First-principles data

[DFT (r2SCAN)] zinc-blende InP (F-43m), B on In's site next to interstitial H, charge -1, C3v symmetry (remark: the defect has a further local mode, which wasn't calculated): bond length r(B–H) at the defect centre (64-site cell, one-point Brillouin-zone sampling) = 1.208 angstrom, total magnetic moment (spin contribution) = 0 Bohr magnetons